{"formula": "Ni4P", "sg": "P-421c", "xc": "DFT (PBE)", "total magnetic moment per atom [μB/atom]": 0.0}